Computed values

formula; symmetry; functional; result
SrSn2Cl6·5H2O; C2/c; r2SCAN+rVV10; "electron mass 2° off the [10−1] direction 2.1 m₀; electron mass parallel to the b-axis 2.9 m₀; electron effective mass in a direction tilted 25 degrees from the perpendicular to the ab plane 5.4 m₀"
C36H42O2; P-1; r2SCAN+rVV10; "electron mass parallel to the b-axis 1.0 m₀; electron effective mass at 7° from the c axis 16 m₀"
LiTl2US4; P2/m; DFT-r2SCAN; "electron effective mass along a direction 6° from [100] 6.3 m₀; electron effective mass in a direction tilted 6 degrees from the perpendicular to the ab plane 8.8 m₀; electron mass parallel to the b-axis 9.3 m₀"
Na3FeH7; P4_2/mnm; DFT-r2SCAN; "me* in the ab plane 0.86 m₀; c-axis electron effective mass 1.9 m₀"